formula, symmetry, case, functional, remark, result
an N vacancy near the interface of Si3N4 on GaN(1-100), -, "3.4 Å into the GaN from interface 2, at a site bonded to 4 Ga", TASK, one site in one model; shallow levels aren't counted, stable charge with the Fermi level at the VBM of GaN 1 e; stable charge with the Fermi level at the CBM of GaN -1 e
β-Si3N4(0001) with surface densities of 6.0 nm⁻² for NH2 and 6.0 nm⁻² for NH, -, "band of the less bonded N-H stretch of hydrogen-bonded NH2 bonded to Hf and Si (one mode per cell) at the reacting site before the step N-HfCl2(NH2)* + NH3 → N-HfCl(NH2)2* + HCl (earlier: HfCl4 binds at N-H and loses Cl as HCl, then NH3 replaces the grafted group's Cl with NH2, releasing HCl), 1.5 nm² cell", rev-vdW-DF2, -, mean length of the stretching bonds 1.024 Å
"(Li, Y)-codoped ZnO in the rocksalt structure (4.17% and 4.17% of cation sites, respectively)", -, "stress-free, one quasi-random Zn44Li2Y2O48 cell", r2SCAN, the same calculation in r2SCAN+rVV10 missed its lab check, energy relative to the wurtzite phase 163.3 meV per formula unit
"P-substituted ZnO (P63mc, Zn-site dopant fraction 6.25%, dopant concentration 2.6×10²¹ cm⁻³)", -, "periodic array of neutral dopants, at the undoped r2SCAN lattice, site symmetry m, no spin-orbit coupling", HSE06 on r2SCAN geometries, not checked against measurements, Fermi level above the conduction band edge (undoped host with as many electrons in jellium) 1.854 eV
inward diffusion of O at the N-terminated ε-TaN(10-11) surface, -, "the most weakly bound atom of an adsorbed layer of 9.5 O atoms/nm² (8 per cell), with the others left on the surface, from its most stable site on the surface to that up to 2.15 Å deep", r2SCAN+rVV10 + harmonic transition-state theory on rescaled rev-vdW-DF2 geometries and vibrations, "not checked against measurements; the layer reconstructs the surface, and other reconstructions may be lower; metastable, as a structure with a displaced host atom lies lower; the highest saddle may be that of a move along the surface; the saddle leads to a state with a displaced host atom", log10 of the rate constant in s⁻¹ (200 °C) -12.5; log10 of the rate constant in s⁻¹ (300 °C) -8.0; log10 of the rate constant in s⁻¹ (400 °C) -4.8
In dangling bond (backed by two As and two O) with added H near the interface of Al2O3 on In-terminated InAs(001), -, "1.0 Å into the InAs from interface 1, the upper cation-terminated (001) face of InAs against Al2O3", HISS, one site in one model; a lower structure may be missing; a form with H as a separate proton is probably lower; not checked against measurements, binding energy (positive if bound) relative to a free H atom (Fermi level at the VBM of InAs) 0.30 eV; binding energy (positive if bound) relative to a free H atom (Fermi level at mid-gap of InAs) 0.58 eV
alpha-quartz SiO2, P3221, "substitutional Ir impurity at the Si site (Ir_Si), charge -1, spin 1, about C2 symmetry, nucleus: O with 1 Si at 1.60 Å and 1 Ir at 1.95 Å, 1.95 Å from the atom with the most spin, mean of 2 alike", r2SCAN on HSE06 geometries, -, quadrupole coupling eQVzz/h of ¹⁷O -4.78 MHz; net spin on the atom (in its Voronoi cell) 0.127 electrons
bare zinc-blende ZnS(110), -, "C atom (bonded to 3 H and C) of intact adsorbed EtSH, coverage 0.82 per nm²", PBEsol ΔSCF on r2SCAN+rVV10 geometries, not checked against measurements, core-level C 1s binding-energy shift (relative to C bonded to 3 H and C in gaseous EtSH) -0.38 eV
4H-SiC, P63mc, "P–Sc complex (P_Si–Sc_Si), 4H polytype, charge +1, spin 1/2, on the quasi-cubic site of Si and the quasi-cubic site of Si, about C1 symmetry", DD-PBE0 on HSE06 geometries, -, net spin on all the C atoms 0.86 electrons; net spin on all the P atoms 0.00 electrons; net spin on all the Sc atoms 0.10 electrons; net spin on all the Si atoms 0.04 electrons
surface reaction BHF2_ads → BHF_ads + F_ads on single-crystal Pt(111), -, -, optB88-vdW//rev-vdW-DF2, not checked against measurements, reaction energy (each species adsorbed separately) 1.27 eV
GaAs, F-43m, "As-site Te at the Ga core of the vacancy-type Frank partial dislocation, Burgers vector 1/3⟨111⟩, line along ⟨110⟩, fault plane (111), lowest core structure found, one defect per 16.0 Å of line", r2SCAN, "this method missed its lab check in Si; includes the potential of a charged line, which depends on the cell", "binding energy to the dislocation (positive if they attract, Fermi level 0.09 eV above the valence band) 0.40 eV; binding energy to the dislocation (positive if they attract, Fermi level 0.85 eV above the valence band) 0.40 eV"
Ga7AlAs8, F-43m, "interstitial Mo atom (Mo_i), an ordered alloy, in the growth that favours it most, with chemical potentials relative to the elements of -0.13 eV for Mo", r2SCAN with HSE06 band edges, a lower state may be missing; not checked against measurements, formation energy with Fermi level at valence band top (charge +2) 2.55 eV; formation energy with Fermi level at valence band top (charge +1) 2.89 eV; formation energy with Fermi level at valence band top (charge 0) 3.66 eV; formation energy with Fermi level in mid gap 3.63 eV
amorphous In-Ga-Zn-O (In:Ga:Zn = 3:2:1), -, "In atom (bonded to 5 O; to 6 O without the defect; 2.14 Å from the defect) at an O vacancy (charge 0; the missing O was bonded to 3 In and 1 Ga; nearest metals In at 1.9 Å, In at 2.1 Å, In at 2.4 Å, Ga at 2.4 Å and Ga at 3.7 Å)", r2SCAN, "such values missed their lab check, which had only other elements; a learned potential made the glass; it may ionize in a larger cell", quadrupole coupling C_Q of ¹¹⁵In 225 MHz; field-gradient asymmetry η 0.87
"H-terminated Ge(100)-(2×1), one H per dimer atom, with 4.7 HCl per nm² adsorbed", -, 1.28 nm² cell, r2SCAN+rVV10, "a rebuilt layer, which a real surface needn't reach; from a provisional projection", mean ICOHP of the intact back bonds to Ge before the modification (lifted surface Ge bonded to 2 Cl of the added atoms) -4.79 eV; mean ICOHP of the intact back bonds to Ge after the modification (lifted surface Ge bonded to 2 Cl of the added atoms) -5.48 eV
reaction AlH3(N(CH3)3)* → AlH3* + N(CH3)3* on Al-terminated RuAl(100) precovered with 2.5 (EtCp) per nm², -, 1.61 nm² cell, harmonic transition-state theory on optB88-vdW//rev-vdW-DF2, "the same calculation in rev-vdW-DF2 missed its lab check on clean surfaces' barriers; the layer rearranges into a higher form than its reference, and a lower one may exist; the barrier may be too high, as the path starts above the reactants' lowest state; the search may have missed a lower arrangement of the layer; only an estimate, as no saddle converged; may be too fast, as any rise to the separated fragments isn't counted", log10 of the forward rate constant in s⁻¹ (200 °C) 7.7; log10 of the forward rate constant in s⁻¹ (300 °C) 8.7; log10 of the forward rate constant in s⁻¹ (400 °C) 9.5
"V_Si near the interface of SiO2 on the 4H polytype of SiC, (1-100) face", -, "5.5 Å into the 4H-SiC from interface 1, at a site bonded to 4 C", HSE06, one site in one model, "net spin moment (charge state -3) 1 μB; shortest distance across the vacancy, C-C (charge state -3) 3.27 Å; largest Hirshfeld spin of one atom, on C (charge state -3) 0.55 μB"
Al(CH3)3* → Al(CH3)2* + CH3* on the Al/Rh-terminated RhAl(110) surface with 15.8 preadsorbed Al atoms/nm², -, 1.01 nm² cell, harmonic transition-state theory on rev-vdW-DF2, this method missed its lab check on clean surfaces' barriers; the surface itself rearranges, "log10 of the forward rate constant in s⁻¹ (200 °C) 12.0; log10 of the forward rate constant in s⁻¹ (300 °C) 12.1; log10 of the forward rate constant in s⁻¹ (400 °C) 12.3; log10 of the backward rate constant in s⁻¹ (300 °C, per site at unit coverages) 9.9; log10 of the reaction probability per collision from the gas (300 °C) 0.0"
polar Pca2₁ phase of HfO2 with 12.5 cat.% Y and compensating vacancies on 3.12% of O sites, -, "(111) film at 0% biaxial strain, one quasi-random Hf28Y4O62 cell, uniform polarization reversal through the tetragonal structure", PBEsol, not checked against measurements; the tetragonal structure is distorted, "switching barrier 37.3 meV per formula unit; energy of the reversed state relative to the start, with the dopants left in place 32.8 meV per formula unit; spontaneous polarization (half the charge switched along c) 38.0 μC/cm²"
a shorted capacitor of wurtzite Al0.67Sc0.33N (0001) between VN(001) electrodes, -, "8 cation planes thick, ordered alloy with zigzag chains of the rarer cation, rock-salt VN strained to fit the film, abrupt single-domain model", LDA on r2SCAN+rVV10 geometries, the same calculation in HSE06 missed its lab check; sensitive to spin, electron barrier (interface that the polarization points away from) 1.14 eV; electron barrier (interface that the polarization points toward) 0.47 eV; hole barrier (interface that the polarization points away from) 1.34 eV; hole barrier (interface that the polarization points toward) 2.01 eV
Ir, Fm-3m, "Mn on a lattice site (Mn_Ir), 108-site supercell", r2SCAN, -, Bader charge of Mn 0.99 e; shortest Mn-Ir distance 2.71 Å; displacement of Mn off the lattice site 0.00 Å; coordination number of Mn 12; relaxation volume -1.0 Å³; isotropic value of the elastic dipole tensor -2.4 eV
oxygen vacancy with 2 added hydrogen atoms near the interface of Al2O3 on Ga-terminated GaAs(001), -, "0.1 Å into the amorphous Al2O3 from interface 1, the upper cation-terminated (001) face of GaAs against Al2O3", HSE06, one site in one model; shallow levels aren't counted; the passivant doesn't stay bonded at the defect; includes a wider rearrangement of the stack, stable charge with the Fermi level at the VBM of GaAs 4 e; stable charge with the Fermi level at the CBM of GaAs 0.00 e
alpha-Al2O3, R-3c, "substitutional Co impurity at the Al site (Co_Al), charge +1, spin 1/2, about C3 symmetry, nucleus: O with 3 Al at 1.88 to 2.01 Å and 1 Co at 1.90 Å, 1.9 Å from the atom with the most spin, mean of 3 alike", PBEsol on HSE06 geometries, -, isotropic ¹⁷O hyperfine coupling a -0.98 MHz; axial ¹⁷O hyperfine coupling b (A∥ = a + 2b) 2.81 MHz; quadrupole coupling eQVzz/h of ¹⁷O -4.67 MHz; net spin on the atom (in its Voronoi cell) 0.000 electrons
surface reaction (CH3)2NNH2(ads) → N(CH3)2(ads) + NH2(ads) on C2H5-covered Ru(0001) (4.9 C2H5 per nm²), -, 1.02 nm² cell, harmonic transition-state theory on RPBE//rev-vdW-DF2, "the layer has a lower arrangement that the search missed; the barrier may be too high, as the path starts above the reactants' lowest state; the search may have missed a lower arrangement of the layer; may be too fast, as any rise to the separated fragments isn't counted; the reactant is unbound in this method, so this means little", log10 of the forward rate constant in s⁻¹ (200 °C) 0.7; log10 of the forward rate constant in s⁻¹ (300 °C) 2.7; log10 of the forward rate constant in s⁻¹ (400 °C) 4.1
the aqueous cleavage of the Si-O bond of Si(OSiH3)(OH)2-OSiH3 (a cluster model of SiO2) by H3PO4 with H3O⁺, -, "3 further explicit waters, etchant at 1 mol/L, its parts already together, associative path", LC-ωPBE-D3(BJ)/SMD//B3LYP-D4, "this method missed its lab check; in ωB97M-V/SMD it lies below a neighboring minimum, so is no barrier from that side", "Gibbs energy of the third transition state relative to the separated reactants (Si-O breaks, 25 °C) 72.8 kJ/mol"
bare monoclinic HfO2(001), -, "etch step *HfCl2 + HCl(g) → *HfCl2-Cl + H (on 1 O), where Cl is shared with Hf (HCl splitting its H-Cl bond; once the site has reacted with 2 HCl), 1.06 nm² cell", r2SCAN+rVV10, "not checked against measurements; no saddle was found; the surface is metastable, as it has a lower form", activation barrier (from the start of the path) 0.00 eV
monoclinic ZrO2, P21/c, "Nb–Si complex (Nb_Zr–Si_Zr), charge -1, spin 1, about C1 symmetry, nucleus: O with 1 Si at 1.69 Å, 1 Zr at 2.16 Å and 1 Nb at 2.26 Å, 2.26 Å from the atom with the most spin", r2SCAN on HSE06 geometries, -, quadrupole coupling eQVzz/h of ¹⁷O -3.87 MHz; net spin on the atom (in its Voronoi cell) 0.059 electrons
the reaction Rh(cyclo[CH2CHCHCHCHCH])* → Rh* + cyclo[CH2CHCHCHCHCH]* on Rh(100), -, -, harmonic transition-state theory on r2SCAN+rVV10//rev-vdW-DF2, the same calculation in rev-vdW-DF2 missed its lab check on barriers, "log10 of the backward rate constant in s⁻¹ (300 °C, per site at unit coverages) 8.6"
"t-Hf0.5Zr0.5O2 (001) slab in vacuum (P42/nmc, 6 cation layers)", -, "indexed on a 3.6 × 3.6 × 5.2 Å cell, Hf and Zr in alternate planes, with 2 HCl taken up on each face per 26 Å² cell", r2SCAN+rVV10, not checked against measurements; the bare film is only metastable; sensitive to the arrangement of H, "change in ionisation energy from the bare film (from the bulk band edge, mean of both faces) 1.00 eV"
bixbyite In2O3, Ia-3, "Hf–Mg complex (Hf_In–Mg_In), charge 0, on the In site with 6 O at 2.13 to 2.23 Å and the In site with 6 O at 2.18 Å, atom: Mg with 6 O at 2.11 to 2.25 Å, part of the defect", PBEsol ΔSCF on r2SCAN geometries, "such values missed their lab check, which had only other elements; the frozen core may make Mg's shifts 10 to 20% too large", core-level Mg 2p binding-energy shift (relative to Mg on In's site at charge -1) 0.51 eV
reaction Co(iPr-amd)2(g) + 2 SiH3CH3(g) → CoSi2(s) + 2 HiPr-amd(g) + C2H4(g) + 3 H2(g), -, "HiPr-amd: N,N'-diisopropylacetamidine, iPr-amd: N,N'-diisopropylacetamidinate", RPBE//rev-vdW-DF2, "this method missed its lab check, putting depositions too far uphill", electronic reaction energy -1.42 eV; reaction free energy with each gas at 1 bar (200 °C) -3.32 eV; reaction free energy with each gas at 1 bar (300 °C) -3.69 eV; reaction free energy with each gas at 1 bar (400 °C) -4.07 eV
polar Pca2₁ phase of HfO2 with 12.5 cat.% Al and compensating vacancies on 3.12% of O sites, -, "clamped to the polar phase's (001) plane at -2% biaxial strain, in its own lowest orientation, one quasi-random Hf28Al4O62 cell", LDA, not checked against measurements, shortest edge of the pseudocubic cell 4.838 Å; middle edge of the pseudocubic cell 5.079 Å; longest edge of the pseudocubic cell 5.199 Å
amorphous In-Ga-Zn oxide (In:Ga:Zn = 2:3:1), -, "O atom (bonded to 1 In, 2 Ga and 1 Zn; 3.35 Å from the defect) at interstitial H (charge -1; as H on metal; nearest metals In at 1.9 Å, In at 2.0 Å, Ga at 3.0 Å, Ga at 3.2 Å and In at 3.4 Å)", HSE06 on r2SCAN geometries, such values missed their lab check; a learned potential made the glass; the structure isn't a minimum in HSE06; usually not the lowest form at this charge, quadrupole coupling C_Q of ¹⁷O 5.22 MHz